crystal  space group  system  functional  remark  result
akimotoite (MgSiO3)  R-3  (11-20) surface, 4.7 Å film  DFT (LDA)  -  specific surface energy 1.64 J m-2
C1 N1 Ti4  F222  -  DFT-PBEsol  -  mass density 4.747 g/cm3; average distance from each atom to its closest neighbor 2.056 Å; mean separation ⟨d⟩ between nitrogen and its 6 closest neighbors 2.070 Å; mean separation ⟨d⟩ between carbon and its 6 closest neighbors 2.079 Å
chalcopyrite copper gallium selenide(110) surface  I-42d  7.9 Å film  DFT-PBEsol  -  ionisation energy 5.16 eV
TiSi (titanium monosilicide)  Cmmm  (100)-oriented surface, 9.0 Å film  revPBE  -  work function Φ 3.76 eV
Ge2 Pb1 Si1(11-20) surface  R3m  8.3 Å film  PBE+D3(BJ)  -  work function Φ 4.45 eV
face-centered cubic cobalt metal(111) surface  -  12.2 Å film  optB88-vdW  -  density of states within about 0.2 eV of the Fermi energy 1.004 states/eV per atom; spin polarisation near the Fermi level -69.44 %; largest local magnetic moment (spin contribution) 1.693 μB
chalcopyrite BeSiAs2  I-42d  -  DFT-PBEsol  -  heat of formation -0.20 eV/atom
CaZn3Pd2  Cmmm  -  DFT-PBE  -  mean separation ⟨d⟩ between zinc and its 6 closest neighbors 2.614 Å
C14 Be2Mo  -  neutral antisite Mo on the Be sublattice (site 1 of 2), 36-atom cell, Be-rich  PET-OMAD-S (machine-learned potential)  -  formation enthalpy 3.47 eV
Bi1 Sb1 Se1 Te2  P1  neutral antisite Te on the Bi sublattice (next to 1 Se and 5 Te), 30-atom cell, from the pure elements  SevenNet-l3i5+D3(BJ) (machine-learned potential)  -  formation enthalpy 0.63 eV
Hf3 S10 Zr2  C2/m  -  PET-MAD-S 1.6+D3(BJ) (machine-learned potential)  -  mean atomic volume 22.5 Å^3/atom
Al3 Ge3 H3 Pb1 Sr2  R3  -  MS2  doubtful: it includes the strain energy of another functional's geometry  energy of mixing ΔE_mix (reference states: SrAlGeH and PbAlGeH, both in space group P3m1) 2.068 meV per atom